First-principles data

* HfZr3C (space group Pm-3m): r²SCAN enthalpy of formation -0.31 eV/atom
* Ti4C5 (space group I4/m): LDA enthalpy of formation -0.04 eV/atom
* Ca3ZnO4 (space group Pm): mBEEF enthalpy of formation -2.66 eV/atom
* In5P2As2Sb (space group R3m): SCAN+rVV10 enthalpy of formation -0.24 eV/atom
* PbGeTe3 (space group P-31m): r2SCAN+rVV10 enthalpy of formation -0.17 eV/atom
* HgZnTe2 (space group Pmc21): PBEsol enthalpy of formation -0.26 eV/atom
* rutile magnesium difluoride, starting from the rutile prototype: RPA@r2SCAN enthalpy of formation -3.82 eV/atom; vs measured: formation enthalpy = -263.5 kcal/mol (single crystal, 298 K)
* Ag2CdGeS2Te2 (space group Fmm2): r²SCAN enthalpy of formation -0.29 eV/atom
* Zr2IrPtCu2Al2 (space group P-4m2): r²SCAN enthalpy of formation -0.75 eV/atom
* Mn2PtGe (space group P4/mmm): MS-B86bl enthalpy of formation -0.35 eV/atom
* NaAuF2 (space group P2_1/m): optB86b-vdW (remark: doubtful: it includes the strain energy of another functional's geometry) enthalpy of formation -1.66 eV/atom
* TiNiSi2 (space group Pmn2_1): PBEsol enthalpy of formation -0.64 eV/atom
* PbZnSe2 (space group P6_3mc): OFR2 (remark: doubtful: it includes the strain energy of another functional's geometry) enthalpy of formation -0.52 eV/atom
* SrSn2 (space group P-3m1): HSE06 enthalpy of formation -0.53 eV/atom
* V2TaNbC4 (space group Pmm2): vdW-DF3-opt1 enthalpy of formation -0.58 eV/atom
* In2Al2PBi3 (space group R3m): PBEsol enthalpy of formation 0.05 eV/atom